Calculated properties

Crystal & Space group & Case & Method & Result & experiment \\
\hline
orthorhombic LuO3Rh & #62 & temperature: 300 & Boltzmann equation in PET-MAD, on a structure that the potential relaxed and DFT didn't & average phonon linewidth as a percentage of frequency at room temperature from a BTE calculation with a machine learning potential (MLP) 9.4 % & - \\
monoclinic AcCClN2 & #11 & - & DFT-r2SCAN & static dielectric constant 11.9 & - \\
rhombohedral calcium fluosilicate & #148 & - & DFT-r2SCAN & density ρ 2.78 g/cm³; signed distance to the hull of all other phases (positive above) -68 meV atom⁻¹ & CaSiF6 (phase not stated): density = 2.66 g/cm³ (291 K) \\
tetragonal BePt & #123 & - & DFT-r2SCAN & ρ_ph(300 K) along the best-conducting direction (r2SCAN) 5.02 μΩ·cm; resistivity anisotropy ρ_max/ρ_min (r2SCAN) 1.26; ρ_ph(77 K) from Ziman's formula with r2SCAN 0.99 μΩ·cm; temperature coefficient of the phonon-limited resistivity at room temperature in r2SCAN 0.384 % per K; Drude mean free time of electrons at room temperature from the r2SCAN functional 15.8 fs; intraband plasma energy at the r2SCAN level 7.29 eV & - \\